Fm-3m ZrC(100) on Im-3m Li(100) by r²SCAN+rVV10 => ideal work of separation (W_sep) 1.59 J m⁻², minimum interfacial distance 2.06 Å, contact potential 1.04 eV